HfO2 [Pca21], C on O's site next to F on O's site, charge +2, spin 1/2, on the O site with 3 Hf at a mean 2.10 Å and the O site with 3 Hf at a mean 2.10 Å, about C1 symmetry, nucleus: C with 1 O at 1.43 Å and 4 Hf at 2.17 to 2.85 Å, part of the defect and with the most spin
functional: DD-PBE0 on HSE06 geometries
remark: the electron may be partly the host's own
isotropic HFCC for ¹³C: 32.4 MHz
dipolar ¹³C hyperfine coupling constant T (A∥ = a_iso + 2T): 57.3 MHz
N↑ − N↓ in the atom's Voronoi cell: 0.624 electrons

Ir(211): BH2OC(CH3)(CHC(CH3)(O))* -> BHOC(CH3)(CHC(CH3)(O))* + H*
functional: RPBE//rev-vdW-DF2
remark: not checked against measurements; a bond is so stretched that an adsorbate may be little more than its pieces; a lower, chelated state may have been missed
reaction energy with each species adsorbed separately: -0.52 eV

β-phase Si3N4(0001) at coverages of 6.0 NH2 nm⁻² and 6.0 NH nm⁻², reaction N-Zr(C5H5)(NMe2)2* + NH3 + NH3 → N-Zr(C5H5)(NH2)(NMe2)* + HNMe2 + NH3 (co-reactant's ligand exchange; following N-H* + ZrCp(NMe2)3 → N-Zr(C5H5)(NMe2)2* + HNMe2; the grafted Zr is bonded to one NH of the surface), 1.50 nm² supercell
functional: RPBE//r²SCAN+rVV10
remark: not checked against measurements
coadsorption energy of the two molecules before reaction (negative when bound): 0.30 eV
final-state energy with the by-product desorbed, referenced to the isolated reactants: -0.21 eV
overall reaction energy at the most favourable site found (isolated reactants → isolated products): -0.50 eV
E(adsorbed products before desorption) − E(separated reactants): 0.51 eV
combined desorption energy of both gaseous products: -0.72 eV

clean Si(001)-2×1, calculated in a cell of four dimers, neutral N atom on Si's site, 1.18 nm² cell
functional: rev-vdW-DF2//r²SCAN+rVV10
remark: r2SCAN+rVV10 missed its lab check; includes a rearrangement of the surface
energy change on moving the atom from the ninth layer to the top layer: -2.14 eV
segregation energy from the ninth to the third atomic layer (between the dimer rows), negative if favourable: 0.11 eV
segregation energy from the ninth to the third atomic layer (under a dimer row), negative if favourable: -1.51 eV
segregation energy from the ninth to the fourth atomic layer (between the dimer rows), negative if favourable: -0.06 eV
segregation energy from layer 9 to layer 4 (beneath a dimer row), negative if favorable: -1.45 eV
energy of the atom in the sixth layer relative to the ninth layer: -0.19 eV